DFT results

LC-ωPBE-D3(BJ)/SMD//B3LYP-D4 predicts that the breaking of the Ga-N bond in a cluster model of GaN, Ga(OH)2(H2O)-NHGa(OH)2(H2O), on reaction with H3PO4 in the aqueous phase (explicit solvation by 3 further H2O, 1 mol dm⁻³ etchant, mechanism in which the metal first coordinates the new ligand) (remark: this method missed its lab check; the metal has fewer neighbors than in many solids, so may react far more easily than its film; the metal may hold too few waters; ωB97M-V's barriers on metals are below measured ones; forms with a further bridge, which can be much lower, were left out) has a ΔG‡ at 25 °C (maximum rise in G from the reactants or any prior minimum) of 69.7 kJ mol⁻¹ and a log10 k (Eyring, per bond, k in s⁻¹, 25 °C, 1 M etchant) of 0.6.
ωB97M-V/C-PCM//B3LYP-D4 predicts that the wet-etch reaction in which aqueous H3O⁺ hydrolyzes the Si-N bond of SiH2(NH2)-NHSiH3 (a molecular model of polysilazane or H-rich nitride) (3 extra explicit H2O, [etchant] = 1 M, associative pathway) (remark: this method missed its lab check; probably overstates the barrier, as another protonated group would leave first; rough, as its top isn't a saddle; ωB97M-V's Si-N barriers are far below those from measured etch rates) has a ΔG‡ at 25 °C (maximum rise in G from the reactants or any prior minimum) of 25.5 kJ mol⁻¹ and a log10 k (Eyring, per bond, k in s⁻¹, 25 °C, 1 M etchant) of 8.3.
ωB97M-V/C-PCM//B3LYP-D4 predicts that the aqueous cleavage of the Si-Si bond of Si(OSiH3)3-SiH3 (a cluster model of silicon under its native oxide) by water (in neat water with 3 additional explicit waters, associative route) (remark: this method missed its lab check) has a ΔG‡ at 25 °C (maximum rise in G from the reactants or any prior minimum) of 122.9 kJ mol⁻¹ and a log10 of the per-bond transition state theory rate in s⁻¹ at 25 °C in pure H2O of -8.7.
r²SCAN-D4/SMD//B3LYP-D4 predicts that the Si(NH2)2F-NHSiH3 + HF reaction in water (Si–N bond breaking, silicon nitride cluster model) (1 further explicit water, etchant at 1 mol/L, an alternative to the lowest path found, associative path) (remark: this method missed its lab check; ωB97M-V's Si-N barriers are far below those from measured etch rates) has a ΔG‡ at 25 °C (maximum rise in G from the reactants or any prior minimum) of 85.6 kJ mol⁻¹.
r²SCAN-D4/SMD//B3LYP-D4 predicts that the Si(SiH3)3-H + ClO⁻ reaction (aqueous Si-H oxidation, cluster model of Si) (extra explicit H2O: 3, etchant: 1 mol/L, reaction type: multistep oxidation) (remark: this method missed its lab check) has a ΔG‡ at 25 °C (maximum rise in G from the reactants or any prior minimum) of 60.0 kJ mol⁻¹ and a log10 k (Eyring, per bond, k in s⁻¹, 25 °C, 1 M etchant) of 2.3.
LC-ωPBE-D3(BJ)/SMD//B3LYP-D4 predicts that the aqueous oxidation of the Si-H bond of Si(GeH3)3-H (a cluster model of SiGe) by H2O2 (3 further explicit waters, etchant at 1 mol/L, multistep oxidation) (remark: this method missed its lab check) has a ΔG‡ at 25 °C (maximum rise in G from the reactants or any prior minimum) of 167.3 kJ mol⁻¹ and a log10 k (Eyring, per bond, k in s⁻¹, 25 °C, 1 M etchant) of -16.5.
PBE0-D3(BJ)/SMD//B3LYP-D4 predicts that H3PO4-mediated hydrolytic B-O cleavage of B(OH)F-OSi(OH)3 (a cluster representing borosilicate glass) in water (3 extra explicit H2O, [etchant] = 1 M, associative pathway) (remark: this method missed its lab check) has a free energy of activation ΔG_act (25 °C, max. rise from reactants or any prior minimum, even off-path) of 54.2 kJ mol⁻¹ and a log10 k (Eyring, per bond, k in s⁻¹, 25 °C, 1 M etchant) of 3.3.
r²SCAN-D4/SMD//B3LYP-D4 predicts that the aqueous-phase H3O⁺-promoted hydrolysis of the Si–N linkage in a Si(OSiH3)3-NHSiH3 cluster representing silicon oxynitride (3 additional explicit water molecules, 1 M etchant, associative pathway, not the lowest path found) (remark: this method missed its lab check; ωB97M-V's Si-N barriers are far below those from measured etch rates) has a ΔG‡ at 25 °C (maximum rise in G from the reactants or any prior minimum) of 58.0 kJ mol⁻¹.
ωB97M-V/SMD//B3LYP-D4 predicts that the aqueous oxidation of the Si-Si bond of Si(OH)3-SiH3 (a cluster model of silicon) by H2O2 with F⁻ (3 further explicit waters, etchant at 1 mol/L, its parts already together, multistep oxidation) (remark: this method missed its lab check) has a ΔG‡ at 25 °C (maximum rise in G from the reactants or any prior minimum) of 78.2 kJ mol⁻¹ and a per-bond log10 TST rate (rate in s⁻¹) for 1 M preassociated etchant at T = 25 °C of -0.9.
ωB97M-V/C-PCM//B3LYP-D4 gives the aqueous cleavage of the Ge-O bond of Ge(OH)2F-OGe(OH)3 (a cluster model of GeO2) by HF2⁻ (3 further explicit waters, etchant at 1 mol/L, an alternative to the lowest path found, associative path) (remark: this method missed its lab check) a ΔG‡ at 25 °C (maximum rise in G from the reactants or any prior minimum) of 46.1 kJ mol⁻¹.
ωB97M-V/C-PCM//B3LYP-D4 predicts that HF attack on Si(OH)3-CH2SiH3 (a cluster representing SiC or SiCO) in water leading to Si–C cleavage (1 further explicit water, etchant at 1 mol/L, dissociative path) (remark: this method missed its lab check) has a ΔG‡ at 25 °C (maximum rise in G from the reactants or any prior minimum) of 167.0 kJ mol⁻¹ and a log10 k (Eyring, per bond, k in s⁻¹, 25 °C, 1 M etchant) of -16.5.
ωB97M-V/C-PCM//B3LYP-D4 gives the reaction in which H2O2 in water oxidizes the germanium–silicon bond of the SiGe model cluster GeH(OH)2-SiH3 (extra explicit H2O: 3, etchant: 1 mol/L, reaction type: multistep oxidation) (remark: this method missed its lab check; ωB97M-V's barriers for Ge and SiGe are far above those from measured etch rates) a ΔG‡ at 25 °C (maximum rise in G from the reactants or any prior minimum) of 86.6 kJ mol⁻¹ and a log10 k (Eyring, per bond, k in s⁻¹, 25 °C, 1 M etchant) of -2.4.
LC-ωPBE-D3(BJ)/SMD//B3LYP-D4 predicts that the aqueous cleavage of the Si-O bond of SiH2(OSiH3)-OSiH3 (a cluster model of hydrogen silsesquioxane) by acid hydrolysis with H3O⁺ (3 further explicit waters, etchant at 1 mol/L, associative path) (remark: this method missed its lab check; probably too high, as the hydronium must stay beside the bond) has a ΔG‡ at 25 °C (maximum rise in G from the reactants or any prior minimum) of 81.0 kJ mol⁻¹ and a log10 k (Eyring, per bond, k in s⁻¹, 25 °C, 1 M etchant) of -1.4.
LC-ωPBE-D3(BJ)/SMD//B3LYP-D4 predicts that the aqueous cleavage of the Si-H bond of Si(SiH3)(OH)2-H (a cluster model of silicon) by HF2⁻ (3 further explicit waters, etchant at 1 mol/L, associative path) (remark: this method missed its lab check) has a ΔG‡ at 25 °C (maximum rise in G from the reactants or any prior minimum) of 55.7 kJ mol⁻¹ and a log10 k (Eyring, per bond, k in s⁻¹, 25 °C, 1 M etchant) of 3.0.
ωB97M-V/C-PCM//B3LYP-D4 predicts that water attack on Si(OH)2F-H with Si–H bond rupture in aqueous media (neat H₂O, 3 added explicit H₂O, associative route other than the lowest-lying one located) (remark: this method missed its lab check) has a ΔG‡ at 25 °C (maximum rise in G from the reactants or any prior minimum) of 105.4 kJ mol⁻¹.
LC-ωPBE-D3(BJ)/SMD//B3LYP-D4 predicts that the aqueous cleavage of the In-As bond of InCl2(H2O)-AsH2 (a cluster model of InAs) by HCl (3 further explicit waters, etchant at 1 mol/L, its parts already together, a path on which the metal first binds the new group) (remark: this method missed its lab check; the metal has fewer neighbors than in many solids, so may react far more easily than its film; the metal may hold too few waters; ωB97M-V's barriers on metals are below measured ones) has a ΔG‡ at 25 °C (maximum rise in G from the reactants or any prior minimum) of 37.4 kJ mol⁻¹ and a per-bond log10 TST rate (rate in s⁻¹) for 1 M preassociated etchant at T = 25 °C of 6.2.
PBE0-D3(BJ)/SMD//B3LYP-D4 predicts that the rupture of the Ge–H bond of the Ge model cluster GeH2(GeH3)–H by HF(aq) (3 additional explicit water molecules, 1 M etchant, direct pathway without adduct formation) (remark: this method missed its lab check; ωB97M-V's barriers for Ge and SiGe are far above those from measured etch rates) has a ΔG‡ at 25 °C (maximum rise in G from the reactants or any prior minimum) of 140.4 kJ mol⁻¹ and a log10 k (Eyring, per bond, k in s⁻¹, 25 °C, 1 M etchant) of -11.8.
ωB97M-V/C-PCM//B3LYP-D4 gives HF attack on a Si(OH)3-OGe(OH)3 cluster representing oxidized SiGe with Si–O bond rupture in aqueous medium (3 extra explicit H2O, [etchant] = 1 M, associative pathway) (remark: this method missed its lab check) a ΔG‡ at 25 °C (maximum rise in G from the reactants or any prior minimum) of 52.5 kJ mol⁻¹ and a log10 k (Eyring, per bond, k in s⁻¹, 25 °C, 1 M etchant) of 3.6.
r²SCAN-D4/SMD//B3LYP-D4 predicts that SiH(OH)2–GeH3 + H2O (aqueous Si–Ge cleavage, SiGe cluster model) (3 further explicit waters, in pure water, a second alternative to the lowest path found, associative path) (remark: this method missed its lab check; ωB97M-V's barriers for Ge and SiGe are far above those from measured etch rates) has a ΔG‡ at 25 °C (maximum rise in G from the reactants or any prior minimum) of 74.2 kJ mol⁻¹.
r²SCAN-D4/SMD//B3LYP-D4 gives Si(OH)F2–OSiH3 + H2O (aqueous Si–O cleavage, SiO2 cluster model) (in neat water with 3 additional explicit waters, associative route) (remark: this method missed its lab check) a ΔG‡ at 25 °C (maximum rise in G from the reactants or any prior minimum) of 37.7 kJ mol⁻¹ and a log10 of the per-bond transition state theory rate in s⁻¹ at 25 °C in pure H2O of 6.2.
LC-ωPBE-D3(BJ)/SMD//B3LYP-D4 predicts that aqueous Si–N bond cleavage in Si(NHSiH3)(NH2)2-NH2 (Si3N4 cluster model) by H2O with the assistance of H3PO4 (3 additional explicit water molecules, 1 M etchant, associative pathway, not the lowest path found) (remark: this method missed its lab check; ωB97M-V's Si-N barriers are far below those from measured etch rates) has a ΔG‡ at 25 °C (maximum rise in G from the reactants or any prior minimum) of 33.5 kJ mol⁻¹.
r²SCAN-D4/SMD//B3LYP-D4 predicts that the SiF3-NHSiH3 + H2SO4 reaction in water (Si–N bond breaking, silicon nitride cluster model) (3 additional explicit water molecules, 1 M preassociated etchant, associative pathway) (remark: this method missed its lab check; rough, as its top isn't a saddle; ωB97M-V's Si-N barriers are far below those from measured etch rates) has a free energy of activation ΔG_act (25 °C, max. rise from reactants or any prior minimum, even off-path) of 41.0 kJ mol⁻¹ and a per-bond log10 TST rate (rate in s⁻¹) for 1 M preassociated etchant at T = 25 °C of 5.6.
LC-ωPBE-D3(BJ)/SMD//B3LYP-D4 predicts that the breaking of the In-N bond in a cluster model of InN, InCl2(H2O)-NH2, on reaction with H3PO4 in the aqueous phase (explicit solvation by 3 further H2O, 1 mol dm⁻³ etchant, mechanism in which the metal first coordinates the new ligand) (remark: this method missed its lab check; the metal has fewer neighbors than in many solids, so may react far more easily than its film; the metal may hold too few waters; ωB97M-V's barriers on metals are below measured ones) has a ΔG‡ at 25 °C (maximum rise in G from the reactants or any prior minimum) of 68.8 kJ mol⁻¹ and a log10 k (Eyring, per bond, k in s⁻¹, 25 °C, 1 M etchant) of 0.7.
PBE0-D3(BJ)/SMD//B3LYP-D4 predicts that the aqueous oxidation of the Si-Si bond of Si(OH)2-Si on an edge of a ten-atom cage cut from silicon and capped with H, as on a (100) face (a cluster model of silicon) by HO2⁻ (3 further explicit waters, etchant at 1 mol/L, multistep oxidation) (remark: this method missed its lab check) has a ΔG‡ at 25 °C (maximum rise in G from the reactants or any prior minimum) of 41.8 kJ mol⁻¹ and a log10 k (Eyring, per bond, k in s⁻¹, 25 °C, 1 M etchant) of 5.5.